Crystal	Space group	Theory	Result
Sr8Ni3N8	No. 12	DFT-r2SCAN	effective mass of holes in the b direction 0.79 m0; m_h* along a 6.4 m0
C4H16Cl2CuN4O8	No. 2	r2SCAN+rVV10	effective mass of holes in the [01−1] direction 5.6 m0
C8H10O8P2U	No. 14	r2SCAN+rVV10	out-of-plane hole effective mass (⊥ ab) 2.5 m0; effective mass of holes in the b direction 6.4 m0; m_h* along a 16 m0
CuZnV2O7	No. 5	DFT-r2SCAN	effective mass of holes in the b direction 13 m0; m* of holes at 11° from the a-axis 17 m0; hole effective mass m_h* at 11° from the (001) normal 28 m0
RbNaLa2Br8	No. 10	r2SCAN+rVV10	m_h* at 19° from [101] 7.1 m0; m_h* at 20° from [10−1] 22 m0; effective mass of holes in the b direction 22 m0
BaSi2P2	No. 105	DFT-r2SCAN	effective mass of holes in the a–b plane 0.36 m0; hole effective mass along c 0.33 m0
Li4FeW3O12	No. 3	r2SCAN+U	effective hole mass along a direction tilted 20° from the normal to the b–c plane 11 m0; m* of holes at 20° from the c-axis 23 m0
K2AgIrBr6	No. 148	r2SCAN+rVV10	effective mass of holes in the a–b plane 2.2 m0; hole effective mass along c 2.5 m0
K3La3HfSe8	No. 166	r2SCAN+rVV10	effective mass of holes in the a–b plane 0.77 m0; hole effective mass along c 6.2 m0
Ag2CoF4	No. 61	r2SCAN+U	effective mass of holes in the b direction 6.4 m0; hole effective mass along c 12 m0; m_h* along a 12 m0
KLiSeF6	No. 149	DFT-r2SCAN	effective mass of holes in the a–b plane 16 m0
Sn(BF4)F	No. 9	r2SCAN+rVV10	effective mass of holes in the b direction 1.3 m0; m* of holes at 5° from the c-axis 1.8 m0; effective hole mass along a direction tilted 5° from the normal to the b–c plane 3.6 m0